HfMo3Ga2C2 (P3m1) | SevenNet-l3i5 (machine-learned potential) | formation energy per atom -0.32 eV per atom
ZrTiRu (I4mm) | DFT-PBEsol | formation energy per atom -0.43 eV per atom
Ni5GeAl (P4/mmm) | DFT-PBEsol | formation energy per atom -0.21 eV per atom
C₂Sc₃Te₂Y (P3m1) | SevenNet-0 (machine-learned potential) | formation energy per atom -0.93 eV per atom
gold zinc germanide AuZnGe (F4̄3m) | SevenNet-l3i5 (machine-learned potential) | formation energy per atom -0.06 eV per atom
Ca-Au-In-Ga compound CaAuInGa (C2/m) | DFT-PBEsol | formation energy per atom -0.60 eV per atom
Cd₅S₂Se₃ (R3̄m) | TM (remark: doubtful: it includes the strain energy of another functional's geometry) | formation energy per atom -0.55 eV per atom
sodium lithium silver iodide NaLi₂AgI₄ (I4̄2m) | DFT (LDA) | formation energy per atom -1.21 eV per atom
Y-Ti-Zr compound YTiZr (P3m1) | DFT-PBEsol | formation energy per atom 0.22 eV per atom
PdSe₂Te₃ (P2/m) | DFT-PBEsol | formation energy per atom -0.19 eV per atom
B₆In₂N₅P₃ (P3m1) | DFT (r2SCAN) | formation energy per atom -0.06 eV per atom
Ba-La-Cd-Zn compound BaLaCd₂Zn₂ (P3̄m1) | hybrid DFT (HSE06) | formation energy per atom -0.34 eV per atom
gold carbide Au₃C (R3̄m) | hybrid DFT (HSE06) | formation energy per atom 0.90 eV per atom
Br₂Cl₂Cu₂KTl (C2) | DFT-PBEsol | formation energy per atom -0.89 eV per atom
Ti-Nb-Ru-Al compound TiNbRu₄Al₂ (P4/mmm) | LAK | formation energy per atom -0.84 eV per atom
Cs2PdF3Cl (Amm2) | AM05 | formation energy per atom -2.11 eV per atom
AsBi₄GaIn₄ (R3m) | DFT-PBEsol | formation energy per atom 0.03 eV per atom
ScTiPt2 (Pmma) | rMS-RPBEl (remark: doubtful: it includes the strain energy of another functional's geometry) | formation energy per atom -1.07 eV per atom
Cu₃Mg₂S₄Te (R3m) | DFT-PBEsol | formation energy per atom -0.47 eV per atom
Hf-Pt-Ga compound HfPtGa₂ (Cmcm) | hybrid DFT (HSE06) | formation energy per atom -0.84 eV per atom
S₃Se₃TiZr₂ (P3m1) | vdW-DF3-opt2 | formation energy per atom -1.47 eV per atom
SSe₃Ta₄Zr₄ (I4mm) | DFT (r2SCAN) (remark: doubtful: it includes the strain energy of another functional's geometry) | formation energy per atom -0.97 eV per atom
hafnium titanium nitride HfTi₂N (Cmmm) | DFT (r2SCAN) | formation energy per atom -1.13 eV per atom
In2O3 (P63/mmc) | DFT (r2SCAN) | formation energy per atom -1.75 eV per atom [measured: In2O3 (Ia-3): formation enthalpy -221.3 kcal/mol (298 K)]
B₃PSb₂ (P3m1) | DFT (r2SCAN) | formation energy per atom 0.19 eV per atom
CaAgAsO4 (Cmcm) | DFT-PBEsol | formation energy per atom -1.69 eV per atom
Al₂In₃P₂Sb₃ (R3m) | DFT (r2SCAN) | formation energy per atom -0.25 eV per atom
W3Ta (Pm-3n) | MS-B86bl | formation energy per atom 0.12 eV per atom
hafnium silicide HfSi (Cmcm) | DFT (LDA) (remark: doubtful: it includes the strain energy of another functional's geometry) | formation energy per atom -0.89 eV per atom [measured: HfSi (Pnma): formation enthalpy -142 kJ/mol (298 K)]
LaPd2Sb (R-3m) | revTPSS | formation energy per atom -0.86 eV per atom
Al₄As₃Bi (P4̄3m) | LAK | formation energy per atom -0.35 eV per atom
indium gallium aluminum arsenide InGa₃AlAs₅ (R3m) | DFT (r2SCAN) | formation energy per atom -0.46 eV per atom